Simulation summary

With DFT-PBE, we obtain for the (001) face of ζ-diiron nitride (4.7 Å thin film) a density of states N(E) averaged over approximately EF ± 0.2 eV of 1.059 states/eV per atom, a spin polarization near EF of -40.63 % and a maximum local spin moment of 2.270 μ_B.
With MACE-MPA-0 (machine-learned potential), we obtain for Mg2SnSiN4 (I-4) (remark: without LO-TO splitting) a top zone-centre optical mode of 700 cm⁻¹.